Be15Al4O21 [Cm], gap: HSE06, wavelength: 150, thickness: 500; r2SCAN with independent particles and HSE06's gap, at long wavelengths; static refractive index in the independent-particle approximation 1.68; long-wavelength birefringence in the independent-particle approximation 0.004
MnF3 [C2/c], gap: HSE06, wavelength: 589, thickness: 500; r2SCAN+U with independent particles and HSE06's gap, at long wavelengths; static refractive index in the independent-particle approximation 1.74; long-wavelength birefringence in the independent-particle approximation 0.148
NaScGeS4 [Pnma], gap: G0W0, wavelength: 589, thickness: 500; r2SCAN with independent particles and G0W0's gap, at long wavelengths; static refractive index in the independent-particle approximation 2.27; long-wavelength birefringence in the independent-particle approximation 0.083
fergusonite YNbO4 [C2/c], gap: HSE06, wavelength: 589, thickness: 500; r2SCAN with independent particles and HSE06's gap, at long wavelengths; static refractive index in the independent-particle approximation 2.09; long-wavelength birefringence in the independent-particle approximation 0.108